{"formula": "wurtzite ZnO with Sr on 16.7% of the cation sites", "case": "stress-free, one quasi-random Zn40Sr8O48 cell, single domain", "xc": "PBEsol", "remark": "the same calculation in r2SCAN+rVV10 missed its lab check", "piezoelectric strain coefficient d33 [pm/V]": 18.7, "piezoelectric strain coefficient d31 [pm/V]": -8.9, "piezoelectric strain coefficient d15 [pm/V]": -15.5, "d33,f of a substrate-clamped film along the c axis [pm/V]": 8.13}
{"formula": "polar orthorhombic (Pca21) HfO2 with La on 12.5% of the cation sites, Ce on 6.25% of the cation sites and compensating vacancies on 3.12% of the O sites", "case": "stress-free, one quasi-random Hf26La4Ce2O62 cell, single domain, axis 1 the long one and 3 along the polarization as counted from fluorite", "xc": "LDA", "remark": "not checked against measurements; the polar phase is strongly distorted", "piezoelectric strain coefficient d33 [pm/V]": -1.7, "piezoelectric strain coefficient d31 [pm/V]": 1.0, "piezoelectric strain coefficient d32 [pm/V]": -1.1, "piezoelectric strain coefficient d15 [pm/V]": 4.7, "piezoelectric strain coefficient d24 [pm/V]": 7.6, "d33,f of a substrate-clamped film along the c axis [pm/V]": -1.78}